Within r2SCAN, Ti₂AgAl₃ (P3m1) is found to have an electronic DOS in a window of about ±0.2 eV centered on the Fermi energy of 0.637 states/eV per atom.
Within HSE06, Ta₂AuAl(100) (I4/mmm) (t_film = 9.7 Å) is found to have an electronic DOS in a window of about ±0.2 eV centered on the Fermi energy of 0.513 states/eV per atom.